PBEsol run on AlGa2AgLa (space group I-4m2), (100) surface, 4.3 Å film finished: work function Φ = 3.93 eV
PBEsol run on CoV, (110) film, about 10 Å thick, with Fe for the outermost Co (remark: doubtful) finished: work function Φ = 4.79 eV
PBEsol run on CoFeBaP2 (space group I-4m2), (100) surface, 3.7 Å film finished: work function Φ = 4.36 eV
HSEsol run on V5Ti (space group C2/m), (110) surface, 10.9 Å film finished: work function Φ = 3.90 eV
PBEsol+SOC run on Cu2Ni2Ru (space group R-3m), (11-20) surface, 6.4 Å film finished: work function Φ = 4.64 eV
r²SCAN run on SnPd2Sc2 (space group R-3m), (0001) surface, 9.8 Å film finished: work function Φ = 3.04 eV
HSE06 run on Ga (gallium), (010)-oriented slab, about 12 Å thick, with In for the outermost Ga finished: work function Φ = 3.96 eV
vdW-DF3-opt2 run on In6Mg5Sr (space group Cmmm), (010) surface, 21.2 Å film finished: work function Φ = 3.93 eV
r²SCAN run on TiNb2Ge6 (space group C222), (001) surface, 6.8 Å film finished: work function Φ = 4.22 eV
PBEsol run on Pd2Cu3Ga8 (space group Cmmm), (010) surface, 6.1 Å film finished: work function Φ = 4.56 eV
rVV10 run on Ti2ZrSe6 (space group C2/m), 2D sheet, 1 layer finished: work function Φ = 5.44 eV
r²SCAN run on GaIn2Mg3Ca3, (10-10)-oriented slab, about 14 Å thick (on the ordered crystal's own axes), with Li for the outermost Ca finished: work function Φ = 3.57 eV
HSE06 run on Ti2CoNi2Si4 (space group P3m1), (11-20) surface, 5.8 Å film finished: work function Φ = 4.43 eV
HSE06 run on Y3AuAl3Si2 (space group P-62m), (10-10) surface, 6.0 Å film (remark: doubtful) finished: work function Φ = 2.94 eV
HSE06 run on Al3Cu2Ru (space group P4/mmm), (110) surface, 12.8 Å film finished: work function Φ = 4.69 eV
SCAN+rVV10 run on Sr2Pd4As3 (space group I-4m2), (100) surface, 6.4 Å film finished: work function Φ = 3.94 eV
r²SCAN+SOC run on Sn2AuPdLa (space group P4/nmm), (100) surface, 6.9 Å film finished: work function Φ = 4.10 eV
BEEF-vdW run on Al3Pd (space group Pnma), (100) surface, 6.7 Å film finished: work function Φ = 4.27 eV
HSE06 run on CuPdHf (space group I4mm), (110) surface, 9.5 Å film finished: work function Φ = 4.30 eV
TM run on HfZrBi (space group I4mm), (110) surface, 10.6 Å film finished: work function Φ = 3.80 eV
optB86b-vdW run on Pt3Ag2 (space group R-3m), (10-11) surface, 9.6 Å film finished: work function Φ = 5.25 eV
WC run on Ga4Ru5Mn (space group P4/mmm), (110) surface, 8.4 Å film finished: work function Φ = 4.62 eV
HSE06 run on IrB3 (space group P-6m2), (11-20) surface, 7.3 Å film finished: work function Φ = 5.55 eV
r²SCAN+rVV10 run on Ga5Co2Ba (space group Immm), (100) surface, 8.1 Å film finished: work function Φ = 3.83 eV